Simulation summary

[WC] ScYN2 [P4/mmm, no. 123], (110) slab, 9.5 Å thick film (remark: doubtful: the gap is so narrow that the bands may be crossed or inverted): calculated E_gap = 0.09 eV
[DFT (PBE)] WNb [P2_1/m, no. 11], (001) slab, 5.3 Å thick film: E_surf = 2.71 J/m^2
[PBE0@PBE] fluorite-type MgF2: calculated E_gap = 9.14 eV; vs lab value: MgF2 (P42/mnm): optical gap = 11.8 eV (single crystal, approximate one-photon absorption edge)
[DFT (PBEsol)] ordered ZrTe0.5Se1.5, nanosheet: E_form = -1.19 eV atom⁻¹
[DFT (PBEsol)] SnCuAg, (001)-oriented film, approximately 13 Å thick, with Au on the outermost Sn sites: mean nearest-neighbor separation = 2.653 Å, out-of-plane distance between the outermost atoms = 9.695 Å, distance from a substituted site to the nearest host atom in the film = 2.606 Å
[DFT (PBE)] GeSi2N4 [P2_1/m, no. 11], (010) slab, 7.4 Å thick film: IP = 5.84 eV
[rev-vdW-DF2] 2H-WSe2, neutral W vacancy, 24-atom supercell at +0.5% equibiaxial strain parallel to (0001), W-rich growth conditions: E_form = 4.61 eV
[revPBE+D3] beta-Si3N4 [P63/m], (0001) surface, 5.8 Å film: E_surf = 2.97 J/m^2; vs lab value: Si3N4 (phase not stated): mean surface energy = 1.8 J/m² (powder, clean, not oxidised)